Simulation summary

Crystal; Space group; Case; Theory; Result
polar orthorhombic HfO₂; Pca2₁, No. 29; magnesium–fluorine complex (Mg_Hf–F_O); r2SCAN meta-GGA; "E(d = 3.26 Å) − E(nearest pair) for q = -1 (lowest found) 0.60 eV; E(d = 3.52 Å) − E(nearest pair) for q = -1 (lowest found) 0.54 eV; E(d = 4.02 Å) − E(nearest pair) for q = -1 (lowest found) 0.59 eV; E(d = 4.34 Å) − E(nearest pair) for q = -1 (lowest found) 0.58 eV; E(d = 4.46 Å) − E(nearest pair) for q = -1 (lowest found) 0.54 eV; E(d = 4.75 Å) − E(nearest pair) for q = -1 (lowest found) 0.60 eV"
β-SiC; -; vacancy–oxygen complex (V_C–O_C); r2SCAN meta-GGA; E(d = 4.36 Å) − E(nearest pair) for q = +2 (lowest found) 1.23 eV
monoclinic ZrO2; P21/c; Ti on Zr's site next to Y on Zr's site; r2SCAN meta-GGA; E(d = 4.56 Å) − E(nearest pair) for q = -1 (lowest found) 0.15 eV
wurtzite GaN; P63mc; Be on Ga's site next to Si on Ga's site; r2SCAN meta-GGA; E(d = 4.5 Å) − E(nearest pair) for q = 0 (lowest found) 0.11 eV